First-principles data

[SCAN] AuTlBr4 (C2/m) (remark: doubtful: it includes the strain energy of another functional's geometry): enthalpy of formation = -0.62 eV atom⁻¹
[MACE-MPA-0 (machine-learned potential)] Ti2W2C3 (titanium tungsten carbide) (#160): enthalpy of formation = -0.46 eV atom⁻¹